Simulation summary

crystal, space group, functional, theoretical minimum vertical gap between the valence and conduction bands [eV], theoretical band gap in the presence of spin-orbit coupling [eV]
BiScTe₃ (bismuth scandium telluride), #160, r2SCAN+rVV10, 1.23, 0.00